Computed values

## InZn2Hf3 (space group #123)
PET-OMat-S (machine-learned potential) results
elastic constant C44: 66.11 GPa
Poisson's ratio (Hill average): 0.320
longitudinal speed of sound in a polycrystal: 3.751 km/s
transverse speed of sound in a polycrystal: 1.930 km/s
elastic Debye temperature: 240.0 K

## RbKZn2P2 (space group P-3m1)
PBEsol results
hole mass (harmonic mean over directions): 0.185 m_e
shear modulus (Hill average): 28.32 GPa
Young's modulus (Hill average): 68.84 GPa
elastic constant C11: 117.6 GPa
elastic constant C12: 32.95 GPa

## Ag2CdSiSe4 (space group I-42m), -1% uniaxial strain along [001]
PBEsol results
volume: 25 Å³ per atom

## Zn2Cd4STe5 (space group #156)
r2SCAN+D3(BJ) results
remark: doubtful: it includes the strain energy of another functional's geometry
formation energy: -0.5 eV per atom

## Li2K3I5 (space group #44)
MACE-MPA-0 (machine-learned potential) results
lowest optical phonon at the zone centre (negative if imaginary): 27.73 cm⁻¹

## SnCdK2S4 (space group #121), 6 GPa
HSE06 results
computed band gap: 3.4 eV
experiment: SnCdK2S4 (monoclinic) at ambient pressure: band gap = 2.2 eV

## In5GaSb6 (space group P3m1)
PET-MAD-S 1.6 (machine-learned potential) results
lowest optical phonon at the zone centre (negative if imaginary): 22.37 cm⁻¹
mean lattice thermal conductivity at 300 K: 9.649 W/(m K)
lattice thermal conductivity across the c axis at 300 K: 10.13 W/(m K)
lattice thermal conductivity along the c axis at 300 K: 8.691 W/(m K)
mean lattice thermal conductivity at 300 K with a single isotope of each element: 9.710 W/(m K)

## Al6NP2As3 (space group #156)
PET-OMat-S (machine-learned potential) results
bulk modulus: 79 GPa

## YPd2Al3 (space group P6/mmm)
TPSS results
density of states within about 0.2 eV of the Fermi level: 0.423 states/eV per atom

## K2HgSiSSe3 (space group Cm)
TPSS results
remark: doubtful: it includes the strain energy of another functional's geometry
formation energy: -0.8 eV per atom

## ZrHfSe3Te (space group #156)
rVV10 results
volume: 27 Å³ per atom

## Ni6TiSi4 (space group #187)
LDA results
volume: 11 Å³ per atom

## Rh2CaBaGe2 (space group #99)
vdW-DF2 results
density of states within about 0.2 eV of the Fermi level: 0.570 states/eV per atom

## TaNb3V4Al4 (space group Pmm2)
optB86b-vdW results
computed band gap: 0.0 eV

## MnRhCaSi2 (space group #119)
r2SCAN results
remark: without LO-TO splitting
highest zone-center phonon: 356 cm⁻¹

## CaMnCl6 (space group C2)
HSE06 results
largest spin moment on one atom: 3.299 μB